Calculated properties

formula & symmetry & system & theory & remark & result \\
\hline
Sc2CoSi2(100) surface & P4/mbm, #127 & 15.2-Å-thick slab & DFT (PBEsol) & - & work function Φ 3.59 eV \\
HfMn5O6 & P-6 & - & r2SCAN meta-GGA & not the ground state & magnetic moment 1.92 μB/atom \\
Sc4Zr5(110) surface & I4/mmm, #139 & 13.5-Å-thick slab & r2SCAN meta-GGA & - & work function Φ 3.11 eV \\
MnIn2GeO6 & R3, #146 & Ga substituting for Mn, 1 out of 4 & DFT (PBEsol) & - & ΔE_sub -0.24 eV \\